Computed values

Formula, Space group, Theory, Result
Ag2CdGeS4, Pna21, "an optimally tuned hybrid (PBE-based, with a spin-orbit correction)", calculated Eg^dir − Eg (optimally tuned hybrid) 0.00 eV
SrCu3Si2, P6/mmm, DFT-r2SCAN, rigidity modulus 47 GPa; modulus of elasticity 122 GPa